According to r²SCAN, O_i^× in Mo6PtAl in P-4m2, #115 (periodic cell with 32 atoms) has a D(E) averaged from about 0.4 eV below to about 0.4 eV above EF of 0.618 states/eV per atom.

According to optB86b-vdW, Ag_Ta^× in TaCo4Ag in F-43m, #216 (periodic cell with 24 atoms) has a D(E) averaged from about 0.4 eV below to about 0.4 eV above EF of 1.322 states/eV per atom, a spin polarization P close to the Fermi level of -54.44 %, a M_tot per cell of 18.58 μB and a maximum spin magnetic moment on a single atom of 1.309 μB.